amorphous Ga2O3, Ga atom (bonded to 4 O; 4.00 Å from the defect) at an O vacancy holding two H (charge 0; as two H on metals; the missing O was bonded to 3 Ga; nearest metals Ga at 1.8 Å, Ga at 1.9 Å, Ga at 2.0 Å, Ga at 2.8 Å and Ga at 3.2 Å) by DFT (r2SCAN) (remark: not checked against measurements; a learned potential made the glass; with the core hole its sign may differ) → initial-state Ga 1s binding-energy shift (relative to its element's mean in the defect-free film) 0.45 eV, initial-state Ga 1s binding-energy shift (relative to the same atom without the defect) 0.01 eV
amorphous oxide with a metal composition of In:Ga:Zn = 1:4:1, Ga atom (bonded to 5 O; 3.83 Å from the defect) at an O vacancy (charge +2; the missing O was bonded to 1 In, 2 Ga and 1 Zn; nearest metals Ga at 1.9 Å, Zn at 2.2 Å, In at 2.3 Å, Ga at 2.4 Å and Ga at 3.5 Å) by DFT (r2SCAN) (remark: not checked against measurements; a learned potential made the glass; includes a lasting rearrangement of the glass; without the cell's charged background, about 0.2 eV higher per unit of positive charge; with the core hole its sign may differ) → initial-state Ga 1s binding-energy shift (relative to its element's mean in the defect-free film) 0.23 eV, initial-state Ga 1s binding-energy shift (relative to the same atom without the defect) 0.31 eV
a-Ga-Zn-O (cation ratio Ga:Zn = 2:1), Ga atom (bonded to 4 O; 3.65 Å from the defect) at an O vacancy (charge 0; the missing O was bonded to 2 Ga and 1 Zn; nearest metals Zn at 1.5 Å, Ga at 1.6 Å, Ga at 1.8 Å, Ga at 3.1 Å and Ga at 3.3 Å) by DFT (r2SCAN) (remark: not checked against measurements; a learned potential made the glass; with the core hole its sign may differ) → initial-state Ga 1s binding-energy shift (relative to its element's mean in the defect-free film) 0.26 eV, initial-state Ga 1s binding-energy shift (relative to the same atom without the defect) -0.14 eV
amorphous oxide with a metal composition of In:Ga:Zn = 2:3:1, Ga atom (bonded to 5 O; 3.25 Å from the defect) at an O vacancy with one H 2.1 Å away (charge -1; as H on metal; the missing O was bonded to 1 In and 2 Ga; the metals nearest to the vacant site are Ga at 1.6 Å, Ga at 1.6 Å, In at 2.3 Å, Ga at 3.5 Å and Ga at 3.8 Å) by DFT (r2SCAN) (remark: not checked against measurements; a learned potential made the glass; metals trap two of the electrons, and in HSE06 such forms are almost never as stable as charge +1; without the cell's charged background, about 0.2 eV higher per unit of positive charge; with the core hole its sign may differ) → initial-state Ga 1s binding-energy shift (relative to its element's mean in the defect-free film) 0.58 eV, initial-state Ga 1s binding-energy shift (relative to the same atom without the defect) 0.08 eV
amorphous oxide with a metal composition of In:Ga:Zn = 1:3:6, Ga atom (bonded to 4 O; 3.36 Å from the defect) at interstitial H (charge -1; as a hydroxyl; nearest metals Zn at 2.3 Å, Zn at 2.3 Å, Zn at 2.6 Å, Zn at 2.7 Å and In at 2.8 Å) by DFT (r2SCAN) (remark: not checked against measurements; a learned potential made the glass; metals trap two of the electrons, and in HSE06 such forms are almost never as stable as charge +1; without the cell's charged background, about 0.2 eV higher per unit of positive charge; with the core hole its sign may differ) → initial-state Ga 1s binding-energy shift (relative to its element's mean in the defect-free film) -0.18 eV, initial-state Ga 1s binding-energy shift (relative to the same atom without the defect) -0.10 eV
amorphous Ga-Zn oxide (Ga:Zn = 1:2), Ga atom (bonded to 4 O; 3.77 Å from the defect) at an O vacancy (charge 0; the missing O was bonded to 1 Ga and 2 Zn; nearest metals Zn at 1.3 Å, Ga at 1.6 Å, Zn at 1.7 Å, Zn at 3.4 Å and Ga at 3.5 Å) by DFT (r2SCAN) (remark: not checked against measurements; a learned potential made the glass; with the core hole its sign may differ) → initial-state Ga 1s binding-energy shift (relative to its element's mean in the defect-free film) -0.04 eV, initial-state Ga 1s binding-energy shift (relative to the same atom without the defect) -0.03 eV
a-In-Ga-O (cation ratio In:Ga = 1:5), Ga atom (bonded to 5 O; 2.58 Å from the defect) at interstitial H (charge -1; as a hydroxyl; nearest metals Ga at 2.6 Å, Ga at 2.6 Å, Ga at 2.7 Å, Ga at 2.8 Å and Ga at 3.0 Å) by DFT (r2SCAN) (remark: not checked against measurements; a learned potential made the glass; metals trap two of the electrons, and in HSE06 such forms are almost never as stable as charge +1; includes a lasting rearrangement of the glass; without the cell's charged background, about 0.2 eV higher per unit of positive charge; with the core hole its sign may differ) → initial-state Ga 1s binding-energy shift (relative to its element's mean in the defect-free film) -0.12 eV, initial-state Ga 1s binding-energy shift (relative to the same atom without the defect) 0.39 eV
amorphous oxide with a metal composition of In:Ga:Zn = 1:3:2, Ga atom (bonded to 4 O; 3.31 Å from the defect) at an O vacancy holding one H (charge -1; as H on metal; the missing O was bonded to 2 Ga and 2 Zn; nearest metals Ga at 1.8 Å, Zn at 2.2 Å, Ga at 2.4 Å, Zn at 3.3 Å and Ga at 3.6 Å) by DFT (r2SCAN) (remark: not checked against measurements; a learned potential made the glass; metals trap two of the electrons, and in HSE06 such forms are almost never as stable as charge +1; without the cell's charged background, about 0.2 eV higher per unit of positive charge; with the core hole its sign may differ) → initial-state Ga 1s binding-energy shift (relative to its element's mean in the defect-free film) -0.09 eV, initial-state Ga 1s binding-energy shift (relative to the same atom without the defect) -0.31 eV
amorphous Ga-Zn oxide (Ga:Zn = 1:1), Ga atom (bonded to 4 O; 3.24 Å from the defect) at an O vacancy (charge +2; the missing O was bonded to 1 Ga and 3 Zn; nearest metals Ga at 2.1 Å, Zn at 2.7 Å, Zn at 2.8 Å, Zn at 2.9 Å and Ga at 3.2 Å) by DFT (r2SCAN) (remark: not checked against measurements; a learned potential made the glass; includes a lasting rearrangement of the glass; without the cell's charged background, about 0.2 eV higher per unit of positive charge; with the core hole its sign may differ) → initial-state Ga 1s binding-energy shift (relative to its element's mean in the defect-free film) -0.04 eV, initial-state Ga 1s binding-energy shift (relative to the same atom without the defect) 0.14 eV
amorphous Ga-Zn oxide (Ga:Zn = 5:1), Ga atom (with a share of the trapped electrons; neighbours O at 1.90, 1.91, 1.94 and 2.24 Å; nearest metal Ga at 2.76 Å; 1.72 Å from the defect) at an O vacancy with one H 2.4 Å away (charge -1; as H on metal; the missing O was bonded to 3 Ga; the metals nearest to the vacant site are Ga at 1.5 Å, Ga at 1.7 Å, Ga at 2.1 Å, Ga at 3.1 Å and Zn at 3.4 Å) by DFT (r2SCAN) (remark: not checked against measurements; a learned potential made the glass; metals trap two of the electrons; without the cell's charged background, about 0.2 eV higher per unit of positive charge; with the core hole its sign may differ) → initial-state Ga 1s binding-energy shift (relative to its element's mean in the defect-free film) 0.07 eV, initial-state Ga 1s binding-energy shift (relative to the same atom without the defect) 0.03 eV
a-In-Ga-O (cation ratio In:Ga = 1:2), Ga atom (bonded to 5 O; 3.68 Å from the defect) at an O vacancy holding one H (charge +1; as H on metal; the missing O was bonded to 1 In and 2 Ga; nearest metals Ga at 1.9 Å, In at 2.3 Å, Ga at 2.5 Å, Ga at 2.8 Å and Ga at 3.5 Å) by DFT (r2SCAN) (remark: not checked against measurements; a learned potential made the glass; without the cell's charged background, about 0.2 eV higher per unit of positive charge; with the core hole its sign may differ) → initial-state Ga 1s binding-energy shift (relative to its element's mean in the defect-free film) -0.23 eV, initial-state Ga 1s binding-energy shift (relative to the same atom without the defect) -0.02 eV
InGaZnO4 (amorphous, quench rate = 270 K/ps), Ga atom (with a share of the trapped electrons; neighbours O at 1.86, 1.86 and 1.87 Å; nearest metal Zn at 2.53 Å; 1.71 Å from the defect) at an O vacancy with one H 2.1 Å away (charge -1; as H on metal; the missing O was bonded to 1 Ga and 3 Zn; the metals nearest to the vacant site are Ga at 1.7 Å, Zn at 1.8 Å, Zn at 2.0 Å, Zn at 2.6 Å and Zn at 2.7 Å) by DFT (r2SCAN) (remark: not checked against measurements; a learned potential made the glass; it may ionize in a larger cell; metals trap two of the electrons, and in HSE06 such forms are almost never as stable as charge +1; includes a lasting rearrangement of the glass; without the cell's charged background, about 0.2 eV higher per unit of positive charge; with the core hole its sign may differ) → initial-state Ga 1s binding-energy shift (relative to its element's mean in the defect-free film) -0.35 eV, initial-state Ga 1s binding-energy shift (relative to the same atom without the defect) -0.07 eV